Computed values

formula; system; method; remark; result
O vacancy near the amorphous HfO2/amorphous InGa3Zn2O8 interface; 3.0 Å into the amorphous HfO2 from interface 2, at a site bonded to 3 Hf; TASK; "one site in one model; one charge is only metastable; the same calculation in HSE06 missed its lab check"; (+1/0) charge transition level above the a-InGa3Zn2O8 VBM 3.10 eV
an O vacancy near the interface of amorphous Al2O3 on amorphous InGa3Zn2O8; 0.3 Å into the amorphous InGa3Zn2O8 from interface 1, at a site bonded to 1 Al + 1 Ga + 1 Zn; HISS; "one site in one model; one charge is only metastable; the glass itself may hold the carrier; includes a wider rearrangement of the stack; not converged with the cell's size; a lower structure may be missing; the same calculation in HSE06 missed its lab check"; (+2/+1) charge transition level above the a-InGa3Zn2O8 VBM 4.44 eV